Calculated properties

With PBEsol, we obtain for TiW3 (No. 12) an average volume per atom of 15.6 Å^3/atom.